* LiFeHfO4 in #119: PBE0 total magnetic moment per atom 0.00 μB per atom